[r2SCAN] Ir3In in Pm-3m, point defect Zn_In, substitution level 1/8: cell length a = 3.947 angstrom, ⟨dNN⟩ (dopant site, 12-fold coordination) = 2.737 angstrom, volume change per atom = -1.031 %